Simulation summary

Q: What does GGA-PBEsol give for Co (space group P63/mmc) (in shear on (0001) along [2-1-10], other stresses relaxed) (remark: this method missed its lab check; in PBEsol an instability sets in before the peak)?
A: The theoretical shear strength at the first true-stress peak is 10.5 GPa and the theoretical strength as a fraction of the shear modulus (τ_th/μ) is 0.093.

Q: What does r²SCAN give for TaAl3 (space group I4/mmm) (D022 structure, shear on the (001) plane in the [110] direction, remaining stresses relaxed to zero) (remark: this method missed its lab check; in r2SCAN an instability sets in before the peak)?
A: The theoretical shear strength at the first true-stress peak is 17.8 GPa and the theoretical strength as a fraction of the shear modulus (τ_th/μ) is 0.151.

Q: What does r²SCAN give for Ni3Sn4 (space group C2/m) (Ni3Sn4-type structure, axes b < c < a, β = 105°, in shear on (001) along [010], other stresses relaxed) (remark: this method missed its lab check)?
A: The theoretical shear strength at the first true-stress peak is 9.11 GPa and the theoretical strength as a fraction of the shear modulus (τ_th/μ) is 0.136.

Q: What does RPBE give for Ru (space group P63/mmc) ((10-11)[-12-10] shear loading, all other σ_ij = 0) (remark: the same calculation in r2SCAN missed its lab check; in r2SCAN an instability sets in before the peak)?
A: The theoretical shear strength at the first true-stress peak is 23.4 GPa.

Q: What does GGA-PBEsol give for Ni3Si (space group Pm-3m) (L12, (111)[11-2] shear, remaining stress components relaxed to zero) (remark: the same calculation in r2SCAN missed its lab check; in r2SCAN an instability sets in before the peak)?
A: The theoretical shear strength at the first true-stress peak is 8.72 GPa.